formula	symmetry	functional	mean atomic volume [A^3/atom]
HfSnGe2Si4O16	C2	GGA-PBE	16.9